Computed values

Formula, Space group, Theory, Remark, Heat of formation [eV per atom]
NiPt2W, "I4/mmm, no. 139", DFT-LDA, doubtful: it includes the strain energy of another functional's geometry, -0.28
AlNb2Ta, "P4/mmm, no. 123", rev-vdW-DF2, doubtful: it includes the strain energy of another functional's geometry, -0.15
NiCo2La6, "P-31m, no. 162", mBEEF, doubtful: it includes the strain energy of another functional's geometry, -0.13
ZnAgPS4, "I-4, no. 82", PET-OMat-S+D3(BJ) (machine-learned potential), -, -0.44
BaKSb, "F-43m, no. 216", PET-MAD-S 1.6 (machine-learned potential), -, -1.01
Y4N3, R-3m, r2SCAN meta-GGA, -, -1.68
AgPd5Al9, R3, TM, doubtful: it includes the strain energy of another functional's geometry, -0.56
Sn2Ag2Au3, "C2/m, no. 12", r2SCAN meta-GGA, doubtful: it includes the strain energy of another functional's geometry, 0.00
Ti5Pd, P4/mmm, MS1, doubtful: it includes the strain energy of another functional's geometry, -0.22
V3S4, "C2/m, no. 12", SCAN+rVV10, not the ground state; doubtful: it includes the strain energy of another functional's geometry, -1.25
V3Te2Se4, "Cm, no. 8", DFT-LDA, doubtful: it includes the strain energy of another functional's geometry, -0.59
TiNbGe2Si2, C2, DFT (PBEsol), -, -0.55